Calculations on the gas-phase reaction GaF2Cl → GaF2 + Cl with PBE0-D3(BJ) yield a r(Ga-Cl), leaving ligand, reactant geometry of 2.085 Å, a Σ(Wiberg-Mayer bond orders) to the leaving ligand of 1.05, a relaxed stretching force constant of the bond being broken of 290 N/m, a sum of Bader atomic charges over the leaving ligand in the reactant of -0.52 e and an electronic dissociation energy to unrelaxed fragments of 403 kJ mol⁻¹.
With PBE0-D3(BJ), we obtain for the gas-phase reaction GaCl(OH)2 → Ga(OH)2 + Cl a r(Ga-Cl), leaving ligand, reactant geometry of 2.128 Å, a Σ(Wiberg-Mayer bond orders) to the leaving ligand of 0.94, a relaxed stretching force constant of the bond being broken of 243 N/m, a sum of Bader atomic charges over the leaving ligand in the reactant of -0.59 e and an electronic dissociation energy to unrelaxed fragments of 421 kJ mol⁻¹.
With PBE0-D3(BJ), we obtain for the gas-phase reaction GaCl2(OMe) → GaCl(OMe) + Cl a r(Ga-Cl), leaving ligand, reactant geometry of 2.115 Å, a Σ(Wiberg-Mayer bond orders) to the leaving ligand of 0.97, a relaxed stretching force constant of the bond being broken of 253 N/m, a sum of Bader atomic charges over the leaving ligand in the reactant of -0.56 e and an electronic dissociation energy to unrelaxed fragments of 414 kJ mol⁻¹.